DFT results

a free-standing (010) film of 6 cation layers cut from polar orthorhombic (Pca21) ZrO2, polar axis c, with 2 NH3 taken up on each face per 27 Å² cell
functional: r²SCAN+rVV10
remark: the same calculation in HSE06 missed its lab check; sensitive to the arrangement of H; the k-mesh can miss a band edge
ionisation potential from the bulk valence band maximum averaged over the two faces: 5.33 eV

β-Si3N4(0001) with F and NH coverages of 6.0 and 6.0 nm⁻², respectively, reaction Si* + F* + Ga(NMe2)3(g) → Si(NMe2)* + GaF(NMe2)2(g) at a top Si atom (originally bonded to 3 N and 1 F), 1.50 nm² cell
functional: HSE06-D3(BJ)//r²SCAN+rVV10
remark: not checked against measurements
energy of reaction for ligand uptake: 0.17 eV

otherwise H-covered Si(001)-2×1, reaction Si2H6(g) → SiH3* + SiH3* (dissociative adsorption; SiH3 goes to the Si atom and SiH3 to the Ga atom) at the two atoms of one dimer (bare Si and bare Ga), 2.36 nm² cell
functional: transition-state theory on RPBE//r²SCAN+rVV10
remark: r2SCAN+rVV10 missed its lab check on barriers
log10 r (r in s⁻¹ per free site), from the gas phase at 1 Torr and 400 °C: -3.5
log10 r (r in s⁻¹ per free site), from the gas phase at 1 Torr and 600 °C: -2.1
log10 r (r in s⁻¹ per free site), from the gas phase at 1 Torr and 800 °C: -1.2
log10 r (r in s⁻¹ per free site), from the gas phase at 1 Torr and 1000 °C: -0.5

H-loss channel forming SnBr2⁻ in DEA to gaseous SnHBr2
functional: PBE0-D3(BJ)//ωB97X-D3(BJ)
remark: not checked against measurements
0 K thermochemical limit for the reaction: -0.65 eV

transition state of the gas-phase silylation NiCp2 + SiH4 → Ni(SiH3)Cp + CpH, triplet path
functional: ωB97X-D3(BJ)
r(Ni–C) for the bond being broken: 2.17 Å
bond order (Mayer) of the Ni–C bond undergoing cleavage: 0.92
r(H–Si) for the bond being broken: 2.01 Å
bond order (Mayer) of the H–Si bond undergoing cleavage: 0.29
length of the developing nickel–silicon bond: 2.39 Å
Mayer bond order (MBO) of the Ni–Si bond being formed: 0.64

the aqueous cleavage of the Si-N bond of Si(OH)3-NH2 (a cluster model of silicon nitride) by NH2O⁻, 3 further explicit waters, etchant at 1 mol/L, an alternative to the lowest path found, associative path
functional: r²SCAN-D4/SMD//B3LYP-D4
remark: this method missed its lab check; ωB97M-V's Si-N barriers are far below those from measured etch rates
Gibbs free energy barrier at 25 °C (largest rise from the reactants or any preceding minimum): 53.7 kJ/mol

In-doped rocksalt Al0.83Sc0.17N with 8.33% of the cation sites substituted, stress-free, one quasi-random Al36Sc8In4N48 cell
functional: DFT-PBEsol
remark: the same calculation in r2SCAN+rVV10 missed its lab check
energy difference from the wurtzite phase, E − E_wurtzite: 192.8 meV per formula unit

a parallel bilayer of SnS2 on GaSe in AbbA CaB stacking, sites lettered from the bottom, anions in capitals, strained to a common lattice
functional: r²SCAN+rVV10
remark: not checked against measurements
relative energy (AbbA BcA stacking taken as zero): 5.45 meV per unit cell
van der Waals gap (distance between facing atomic planes): 3.193 Å
dipole potential step (upper vacuum relative to lower vacuum): -29.4 mV
in-plane rigid-layer mode frequency: 15.2 cm^-1
layer-breathing mode (LBM) frequency for rigid layers: 27.9 cm^-1
electron transfer from the bottom layer to the top layer: 1.07 ×10¹² cm⁻²

substitutional hydrogen on an oxygen site, H_O, in amorphous indium gallium zinc oxide (In:Ga:Zn = 1:1:2)
functional: hybrid DFT (HSE06)
remark: a learned potential made the glass; not checked against measurements; leaves out levels buried in the valence band; some of its traps are shallow in r2SCAN, and may ionise in a larger cell
scatter (standard deviation) over sites of the occupied Kohn-Sham defect level, q = -1: 0.34 eV

3C-SiC, silicon–carbon divacancy (V_Si–V_C), 3C polytype, charge 0, spin 1, about C3v symmetry, nucleus: C with 3 Si at 1.83 Å, with the most spin, mean of 3 alike
functional: PBEsol on HSE06 geometries
isotropic HFCC for ¹³C: 57.3 MHz
b(¹³C) (where A∥ = a + 2b): 19.9 MHz
Voronoi spin population of the atom: 0.473 electrons

Hf1 O4 Zr1 (#7), H in an interstitial position (H_i), polar orthorhombic phase, Hf and Zr in alternate (001) planes, charge 0, spin 1/2, about C1 symmetry, nucleus: Zr with 7 O at 2.10 to 2.29 Å and 1 H at 2.56 Å, with the most spin
functional: DD-PBE0 on HSE06 geometries
remark: this charge is never the stable one
Voronoi spin population of the atom: 0.341 electrons

the Σ9 (552)/(-1-12)[1-10] asymmetric tilt grain boundary in bcc Nb
functional: DFT (r2SCAN)
minimum Nb-Nb distance: 2.47 Å

OSG (SiCOH) with a Si-CH2-Si to Si-O-Si ratio of 1:3 (Si32C16O48H32 cell), one Ar atom, at one cell's lowest site, centred 3.32 Å from the nearest atom of the undisturbed glass, closest contact Ar to H 3.33 Å, at rest
functional: r²SCAN+rVV10
remark: the glass is a bond-switching model
Ar Bader charge: 0.00 e
largest single-atom displacement of the glass network: 0.03 Å
strain energy stored in the glass: 0.00 eV

amorphous SiO2 with a surface OH density of 4.1 nm⁻², band of the Si-O stretch of OH bonded to Si (mixed with the bend of OH bonded to Si; the higher in wavenumber of 2 such; one mode per cell) at the reacting site before the step O-SiHCl2* + H2O → O-SiHCl(OH)* + HCl (earlier: SiHCl3 binds at O-H and loses Cl as HCl), 1.5 nm² cell
functional: r²SCAN+rVV10
remark: not checked against measurements; one small patch, and a learned potential made the glass
IR intensity per cell with the field normal to the surface: 120 km/mol

Si1 Ta2 (#140), antisite disorder, long-range order parameter 0.74, where 1 is ordered and 0 random
functional: r²SCAN on PBEsol geometries
N(EF): 0.55 states/(eV atom)
E − E_perfect per atom: 0.264 eV atom⁻¹

*SiF2(CH3)2 → *SiF(CH3)2 + *F over Mo(110)
functional: harmonic transition-state theory on RPBE//rev-vdW-DF2
log10 of the reverse rate constant in s⁻¹ at 300 °C, per site at unit coverages: 2.2
log₁₀ of the surface reaction probability per collision from the gas phase at 300 °C: -15.9

YF3 (010), reaction Y(Me2amd)2* + F* → Y vacancy + YF(Me2amd)2(g) (Me2amd = N,N'-dimethylacetamidinate) at a top Y atom (originally bonded to 8 F), 1.66 nm² cell
functional: HSE06-D3(BJ)//r²SCAN+rVV10
remark: not checked against measurements; a state may be metastable
desorption energy of the volatile etch product: 4.88 eV

an N vacancy near the interface of Si3N4 on the polar faces of Al0.25Ga0.75N, 3.7 Å into the amorphous Si3N4 from interface 2, the N face, (000-1), of Al0.25Ga0.75N against Si3N4, at a site bonded to 3 Si
functional: TASK
remark: one site in one model; includes a wider rearrangement of the stack; the carrier is trapped on other atoms nearby; not converged with the cell's size; the same calculation in HSE06 missed its lab check
effective electron correlation energy, U_eff, of the defect in charge state +1: 1.58 eV
effective electron correlation energy, U_eff, of the defect in charge state 0: -0.08 eV

elementary step *AlCl + *H → *Al + *HCl on the Al-terminated (110) surface of Al3Ti
functional: rev-vdW-DF2
Al–Cl distance in the transition state, breaking bond: 2.73 Å
Cl–H distance in the transition state, forming bond: 1.57 Å
rigid-slab imaginary frequency at the first-order saddle point, given as a positive number: 781 cm^-1
net charge on the adsorbate at the saddle point (Bader partitioning): -0.38 e
zero-point energy correction to the forward activation energy: -0.12 eV

amorphous InGaZnO4 with a low mass density of 5.53 g cm⁻³, O atom (bonded to 2 In and 2 Ga; 2.83 Å from the defect) at an O vacancy holding one H (charge -1; as H on metal; the missing O was bonded to 2 In and 1 Zn; nearest metals In at 2.0 Å, In at 2.1 Å, Zn at 2.7 Å, Zn at 3.5 Å and In at 3.6 Å)
functional: DFT (r2SCAN)
remark: such values missed their lab check; a learned potential made the glass; it may ionize in a larger cell; metals trap two of the electrons, and in HSE06 such forms are almost never as stable as charge +1; the sign means little, as η is near 1
¹⁷O quadrupolar coupling constant C_Q: -2.41 MHz
asymmetry parameter of the nuclear quadrupole interaction: 0.98

gas-phase reaction SiCl(CH3)3 + Si(CH3)(OSiH3)3 → Si(CH3)4 + SiCl(OSiH3)3, second reactant: a molecular model of a methyl; surface modeled: a low-k organosilicate
functional: PW6B95-D3(BJ)//ωB97X-D3(BJ)
remark: not checked against measurements
ΔH_rxn at 298 K: 25.2 kJ/mol

gaseous Ge(dmamp)2, name: bis(1-dimethylamino-2-methyl-2-propoxo)germanium
functional: r²SCAN-D4//ωB97X-D3(BJ)
remark: not checked against measurements
VIE: 6.71 eV
adiabatic ionization energy: 6.12 eV

a-HfO2 (6.7 OH/nm²), reaction O-H* + PH2(tBu) → O-PH(tBu)* + H2 (PH2(tBu) = (tert-butyl)phosphine), 1.19 nm² cell
functional: HSE06-D3(BJ)//r²SCAN+rVV10
remark: not checked against measurements; one patch of a glass that a learned potential made
net reaction energy with reactants and products at infinite separation and the surface annealed: -0.56 eV

sphalerite-type Al0.67Sc0.33N with Lu occupying 16.7% of the cation sublattice, stress-free, one quasi-random Al24Sc16Lu8N48 cell
functional: r²SCAN+rVV10
volume per cation: 25.14 Å^3

Ti(C6H6)2* on γ-TiAl(110) with Al termination
functional: rev-vdW-DF2
longest Ti–C bond in the adsorbed species: 2.28 Å
maximum C-C bond length within the adsorbate: 1.43 Å

the reaction Ru(cyclo[CCHCHCHCHCH])* → Ru* + cyclo[CCHCHCHCHCH]* on Ru/Si-terminated CsCl-type RuSi(110)
functional: harmonic transition-state theory on optB88-vdW//rev-vdW-DF2
remark: the same calculation in rev-vdW-DF2 missed its lab check on barriers
log10(k1/s⁻¹), forward step, T = 200 °C: 1.7
log10(k1/s⁻¹), forward step, T = 300 °C: 3.6
log10(k1/s⁻¹), forward step, T = 400 °C: 5.0
log10 of the reverse rate constant in s⁻¹ at 300 °C, per site at unit coverages: 8.1

CuAu-I ordered InGaAs2 (#115), As on the Ga site (As_Ga), an ordered alloy, in its lowest form at each charge
functional: hybrid DFT (HSE06)
remark: not checked against measurements
relaxation volume for q = +2, EF at the VBM: 8.5 Å^3
relaxation volume at charge +2, Fermi level at the bottom of the conduction band: 41.8 Å^3
dΔE_f/dε for (001) in-plane biaxial strain (positive in tension), q = +2, εF = 0 at the VBM: -97 meV/%
sensitivity of the formation energy to tensile strain along [100] of the tetragonal unit cell with transverse directions stress-free, charge state +2, EF = VBM: -48 meV/%

gas-phase reaction SiCl(CH3)3 + Si(OCH3)(OSiH3)3 → Si(CH3)3(OSi(OSiH3)3) + CH3Cl, second reactant: a molecular model of a methoxy group; surface modeled: silica
functional: transition-state theory with Eckart tunneling on ωB97M-V//ωB97X-D3(BJ)
remark: not checked against measurements; one step's saddle wasn't found in DFT
log10 per-collision reaction probability (HPL, 100 °C): -39.3
log10 per-collision reaction probability (HPL, 200 °C): -32.5
log10 per-collision reaction probability (HPL, 300 °C): -28.0
log10 per-collision reaction probability (HPL, 400 °C): -24.8

Pbcn-phase HfO2:W (W on 12.5% of cation sites) with compensating cation vacancies on 6.25% of cation sites, stress-free, one quasi-random Hf26W4O64 cell
functional: r²SCAN+rVV10
remark: not checked against measurements
E − E_Pca2_1: 4.5 meV per formula unit

substitutional hydrogen on an oxygen site, H_O, in amorphous indium gallium zinc oxide (In:Ga:Zn = 3:1:2)
functional: HISS
remark: a learned potential made the glass; not checked against measurements
standard deviation over vacancy sites of the energy change per H on trapping H from H2 gas, charge 0 for the empty and +1 for the filled vacancy, Fermi level at the conduction band minimum (CBM): 0.52 eV
standard deviation over vacancy sites of the energy change per H on trapping H from H2 gas, charge +2 for the empty and +1 for the filled vacancy, Fermi level at the conduction band minimum (CBM): 0.57 eV

Mo1 P1 (#187), free-standing 1.11 nm thick (0001) film, 7 atomic layers, both faces Mo-terminated, with 5.5 H atoms/nm² adsorbed in an ordered layer on the top face
functional: RPBE on rescaled r²SCAN geometries
remark: not checked against measurements
adsorption energy per H atom relative to ½ H2 (negative = bound, no ZPE): -0.67 eV

InGaZnO4:Ge (R3m, 25% substitution on the Zn site, [Ge] = 3.1×10²¹ cm⁻³), crystal with Ga and Zn in separate layers, periodic array of neutral dopants, at the undoped r2SCAN lattice, no spin-orbit coupling
functional: LAK on r²SCAN geometries
remark: not checked against measurements; the valence band edge is ill-defined
Ev(doped) − Ev(undoped) for the lowest sublevel of the split edge: -1.015 eV
spectral weight w of the lowest-lying state split from the VB edge: 25 %
doping shift ΔEv of the second-lowest-energy component of the split VB edge: -0.479 eV
second-lowest-sublevel spectral weight of the split valence band edge Ev: 41 %